Simulation summary

gaseous LuI, name: lutetium monoiodide by CCSD(T)//ωB97X-D3(BJ) (remark: not checked against measurements) → vertical ionization energy 6.94 eV, AIE 7.00 eV
gaseous P(iPr)Cl2, name: dichloro(isopropyl)phosphine by B2GP-PLYP-D3(BJ)//ωB97X-D3(BJ) → vertical ionization energy 9.32 eV
gaseous SnHMe3, name: hydridotrimethyltin by PBE0-D3(BJ)//ωB97X-D3(BJ) (remark: not checked against measurements) → vertical ionization energy 9.65 eV, AIE 8.75 eV
gaseous CdCl, name: cadmium monochloride by ωB97M-V//ωB97X-D3(BJ) (remark: not checked against measurements) → vertical ionization energy 8.61 eV, AIE 8.53 eV, vertical first electron affinity 2.05 eV, EA_adiab 2.30 eV, VDE of the anion 2.66 eV
gaseous Mo(CO)3(CNMe), name: tricarbonyl(methyl isocyanide)molybdenum by r²SCAN-D4//ωB97X-D3(BJ) → vertical ionization energy 7.55 eV
gaseous CF3CH2CH3, name: 1,1,1-trifluoropropane by B2GP-PLYP-D3(BJ)//ωB97X-D3(BJ) → vertical ionization energy 12.96 eV, AIE 11.58 eV
gaseous LuI3, name: lutetium triiodide by PBE0-D3(BJ)//ωB97X-D3(BJ) (remark: not checked against measurements) → vertical ionization energy 9.17 eV, AIE 8.99 eV, EA_adiab 1.77 eV
gaseous GaMe2(GeH3), name: (germyl)dimethylgallium by PBE0-D3(BJ)//ωB97X-D3(BJ) (remark: not checked against measurements) → vertical ionization energy 8.89 eV, AIE 8.02 eV, EA_adiab 0.47 eV, VDE of the anion 1.24 eV
gaseous Bi(vinyl)3, name: trivinylbismuth by r²SCAN-D4//ωB97X-D3(BJ) (remark: not checked against measurements) → vertical ionization energy 8.20 eV, AIE 7.78 eV
gaseous GeCl2(CO), name: carbonyldichlorogermanium by PBE0-D3(BJ)//ωB97X-D3(BJ) (remark: not checked against measurements) → vertical ionization energy 9.95 eV, AIE 9.38 eV, vertical first electron affinity 0.60 eV, EA_adiab 1.59 eV, VDE of the anion 2.13 eV
gaseous RhH(PF3), name: hydrido(trifluorophosphine)rhodium by r²SCAN-D4//ωB97X-D3(BJ) (remark: not checked against measurements) → vertical ionization energy 8.20 eV, AIE 7.95 eV, vertical first electron affinity 0.78 eV, EA_adiab 1.42 eV, VDE of the anion 2.53 eV
gaseous TiCp(NMe2), name: (cyclopentadienyl)(dimethylamido)titanium by B2GP-PLYP-D3(BJ)//ωB97X-D3(BJ) (remark: not checked against measurements) → vertical ionization energy 5.74 eV, IP_ad (cation rearranges during geometry optimization) 5.50 eV